Calculated properties

Crystal	Symmetry	Case	Theory	Energy of formation [eV per atom]
SrCuIn5	P4/nmm, no. 129	-	DFT (r2SCAN)	-0.23
CrZrSe3F	P3m1, no. 156	-	r²SCAN+rVV10	-1.62
HfInBiSe	C2/c, no. 15	-	r²SCAN+rVV10	-0.66
Ru3P4	C2/c, no. 15	-	r²SCAN+rVV10	-0.45
Zr2TiN4	R-3m, no. 166	-	DFT (r2SCAN)	-1.54
SmTc2Si2	I4/mmm, no. 139	spin-unpolarized	DFT (r2SCAN)	-0.65
AuIn2Bi	P-3m1, no. 164	-	r²SCAN+rVV10	-0.15
Rb2SrBeH6	P-1, no. 2	-	DFT (r2SCAN)	-0.41
IrTaO5	Pmma	-	r²SCAN+rVV10	-1.95
Cs23Ba3GdNi4F48	P1	-	r²SCAN+U	-2.85
Y3ScSi3	R3c, no. 161	-	DFT (r2SCAN)	-0.79
Li2Zn4Co2Mn3TiO16	P2_1, no. 4	-	r²SCAN+U	-1.97
ScMnNi	Imma, no. 74	-	DFT (r2SCAN)	-0.35
Rh2SbTe6	R-3	-	r²SCAN+rVV10	-0.34
Au2ScRuO6	P-1, no. 2	-	DFT (r2SCAN)	-1.34
HgZnSeI2	Cm, no. 8	-	DFT (r2SCAN)	-0.50
Mo2SeS3	P3m1, no. 156	-	r²SCAN+rVV10	-0.93
VTeF	P2/m, no. 10	-	r²SCAN+rVV10	-1.76
La2NiInO6	P6_3/mcm, no. 193	-	r²SCAN+U	-2.35
AgScS2	P3m1	-	DFT (r2SCAN)	-1.42
beta-copper thiocyanate	P6_3mc, no. 186	-	DFT (r2SCAN)	0.14
NbAu7	Pmmm, no. 47	-	DFT (r2SCAN)	-0.02
ScSbSe2	P2_1/m, no. 11	-	r²SCAN+rVV10	-1.24
NaMg4	P2_1/m, no. 11	-	DFT (r2SCAN)	0.02
ZnZrTe3	C2/m, no. 12	-	r²SCAN+rVV10	-0.72
CuAu2GeP2	P2_1/c, no. 14	-	r²SCAN+rVV10	-0.08
Sc2TiAl	Cmcm, no. 63	-	DFT (r2SCAN)	-0.25
AlTi2N3	P3m1, no. 156	-	DFT (r2SCAN)	-1.81
VMo2O5	Cc	-	r²SCAN+U	-2.12
3R-copper(I) aluminate	-	-	r²SCAN+rVV10	-2.33
ScS2	P2	-	r²SCAN+rVV10	-1.77
TiRu2	P-3m1, no. 164	-	DFT (r2SCAN)	-0.18